First-principles data

Task: estimate the r2SCAN result for TaWMo2Co12 in P-6m2 (+2% biaxial strain in the (0001) plane).
Answer: net magnetic moment μ 0.34 μB per atom